Calculated properties

When one molecule of O2 on freestanding holey graphene with one carbon hexagon removed and the 6 C atoms bordering the hole exchanged for O is calculated with r2SCAN+rVV10, the ΔZPE at the permeation transition state relative to the gas phase is 0.034 eV.
When one Ar atom on free-standing monolayer h-BN with a six-atom hole (one ring) whose 6 rim atoms each carry one H is calculated with r2SCAN+rVV10, the ΔZPE at the permeation transition state relative to the gas phase is 0.026 eV.
When a single Ar atom on freestanding graphene with a pore formed by removing one C₆ ring and replacing the 6 edge atoms with O is calculated with r2SCAN+rVV10, the ΔZPE at the permeation transition state relative to the gas phase is 0.021 eV.
We ran r2SCAN+rVV10 on one H2 molecule on free-standing pristine hexagonal bilayer SiO2 and found that its ΔZPE at the permeation transition state relative to the gas phase is 0.079 eV.
When one H2 molecule on free-standing monolayer h-BN with a four-atom hole (one N and its three neighbours) whose 6 rim atoms each carry one H is calculated with r2SCAN+rVV10, the ΔZPE at the permeation transition state relative to the gas phase is 0.112 eV.
When one N2 molecule on free-standing monolayer 1H-MoS2 with one Mo vacancy is calculated with r2SCAN+rVV10 (remark: the gas bonds to the opening on its way, and may stay there), the ΔZPE at the permeation transition state relative to the gas phase is 0.072 eV.